{"compound": "cubic NaAc2FeSe6", "space_group": "Fm-3m", "method": "GGA-PBEsol", "lowest ω_opt(Γ) (< 0 if imaginary) [cm-1]": -70.41}
{"compound": "tetragonal TiZrBi", "space_group": "P4/nmm", "method": "PET-OMat-S (machine-learned potential)", "lowest ω_opt(Γ) (< 0 if imaginary) [cm-1]": 54.71}
{"compound": "tetragonal Ca2NbO4", "space_group": "I4/mmm", "method": "GGA-PBEsol", "lowest ω_opt(Γ) (< 0 if imaginary) [cm-1]": -56.90}
{"compound": "tetragonal Ca2Ir4ZnSi3", "space_group": "P-4m2", "method": "GGA-PBEsol", "lowest ω_opt(Γ) (< 0 if imaginary) [cm-1]": 60.24}
{"compound": "Mg3CuZn2CdSi2", "space_group": "Amm2", "method": "PET-MAD-S 1.6 (machine-learned potential)", "lowest ω_opt(Γ) (< 0 if imaginary) [cm-1]": 88.69}
{"compound": "monoclinic TlCuCdS2", "space_group": "P2/c", "method": "GGA-PBEsol", "lowest ω_opt(Γ) (< 0 if imaginary) [cm-1]": 34.31}
{"compound": "tetragonal HfTiIr2Co2Ga2", "space_group": "P-4m2", "method": "PET-OMat-S (machine-learned potential)", "lowest ω_opt(Γ) (< 0 if imaginary) [cm-1]": 93.05}
{"compound": "MgZn3TeSe3", "space_group": "Cm", "method": "PET-OMAD-S (machine-learned potential)", "lowest ω_opt(Γ) (< 0 if imaginary) [cm-1]": 45.20}
{"compound": "HfNAt", "space_group": "Pmmn", "method": "PET-MAD-S 1.6+D3(BJ) (machine-learned potential)", "lowest ω_opt(Γ) (< 0 if imaginary) [cm-1]": 30.63}
{"compound": "tetragonal KZn4As3", "space_group": "P4/mmm", "method": "PET-OMat-S (machine-learned potential)", "lowest ω_opt(Γ) (< 0 if imaginary) [cm-1]": 52.54}
{"compound": "Ba6Pd5O15", "space_group": "R32", "method": "SevenNet-0 (machine-learned potential)", "lowest ω_opt(Γ) (< 0 if imaginary) [cm-1]": 52.71}
{"compound": "orthorhombic B3AlP4", "space_group": "Amm2", "method": "r²SCAN", "lowest ω_opt(Γ) (< 0 if imaginary) [cm-1]": 128.6}
{"compound": "monoclinic Cd2Zn2Se3Te", "space_group": "C2", "method": "Stillinger-Weber (force field)", "lowest ω_opt(Γ) (< 0 if imaginary) [cm-1]": 97.73}
{"compound": "rhombohedral CrAlF6", "space_group": "R-3", "method": "GGA-PBEsol", "lowest ω_opt(Γ) (< 0 if imaginary) [cm-1]": 126.9}
{"compound": "tetragonal scandium niobate", "space_group": "I4_1/a", "method": "SevenNet-0 (machine-learned potential)", "lowest ω_opt(Γ) (< 0 if imaginary) [cm-1]": 68.27}
{"compound": "Li2TaO3", "space_group": "Immm", "method": "MACE-MPA-0 (machine-learned potential)", "lowest ω_opt(Γ) (< 0 if imaginary) [cm-1]": 164.6}
{"compound": "trigonal InGaAs2", "space_group": "P3m1", "method": "GGA-PBEsol", "lowest ω_opt(Γ) (< 0 if imaginary) [cm-1]": 42.83}
{"compound": "tetragonal Zr6WPd", "space_group": "I4/mmm", "method": "GGA-PBEsol", "lowest ω_opt(Γ) (< 0 if imaginary) [cm-1]": 99.29}
{"compound": "C48H20Cl4", "space_group": "P-1", "method": "rVV10", "lowest ω_opt(Γ) (< 0 if imaginary) [cm-1]": 25.39}
{"compound": "C9H8INO2S", "space_group": "P-1", "system": "at 6 GPa", "method": "r²SCAN+D3(BJ)", "lowest ω_opt(Γ) (< 0 if imaginary) [cm-1]": 59.62}
{"compound": "tetragonal WRu3FeSi5", "space_group": "P4mm", "method": "GGA-PBEsol", "lowest ω_opt(Γ) (< 0 if imaginary) [cm-1]": 68.11}
{"compound": "orthorhombic CH4N2O", "space_group": "P2_12_12", "method": "PET-MAD-S 1.6+D3(BJ) (machine-learned potential)", "lowest ω_opt(Γ) (< 0 if imaginary) [cm-1]": 95.09}
{"compound": "C14H16Cu2N8S4", "space_group": "P-1", "system": "at 2 GPa", "method": "r²SCAN+D3(BJ)", "lowest ω_opt(Γ) (< 0 if imaginary) [cm-1]": 70.51}
{"compound": "SrMgZn2Ga2", "space_group": "P-3m1", "method": "PET-OMat-S (machine-learned potential)", "lowest ω_opt(Γ) (< 0 if imaginary) [cm-1]": 55.95}
{"compound": "tetragonal In2AsB2P5", "space_group": "I-4m2", "method": "GGA-PBEsol", "lowest ω_opt(Γ) (< 0 if imaginary) [cm-1]": -43.12}
{"compound": "TiTa2Mo", "space_group": "F-43m", "method": "GGA-PBEsol", "lowest ω_opt(Γ) (< 0 if imaginary) [cm-1]": 136.2}
{"compound": "orthorhombic La3Cu", "space_group": "Pnma", "method": "PET-OMat-S (machine-learned potential)", "lowest ω_opt(Γ) (< 0 if imaginary) [cm-1]": 27.63}
{"compound": "hexagonal Ni2AgCuIn2", "space_group": "P-6m2", "method": "GGA-PBEsol", "lowest ω_opt(Γ) (< 0 if imaginary) [cm-1]": -61.60}
{"compound": "tetragonal MnFePd2Ni4", "space_group": "P4/mmm", "method": "PET-OMat-S (machine-learned potential)", "lowest ω_opt(Γ) (< 0 if imaginary) [cm-1]": 124.9}
{"compound": "trigonal PbSn2S3", "space_group": "P-3m1", "system": "using the PbSn2Se3 cell parameters", "method": "vdW-DF2", "lowest ω_opt(Γ) (< 0 if imaginary) [cm-1]": -100.9}
{"compound": "orthorhombic Mo2Ga3Si", "space_group": "Fdd2", "method": "SevenNet-0 (machine-learned potential)", "remark": "doubtful: it relaxed to a cell whose proportions differ from the given one's by over 8%", "lowest ω_opt(Γ) (< 0 if imaginary) [cm-1]": 46.53}
{"compound": "tetragonal HfNb2N", "space_group": "P4/nmm", "method": "GGA-PBEsol", "lowest ω_opt(Γ) (< 0 if imaginary) [cm-1]": 71.15}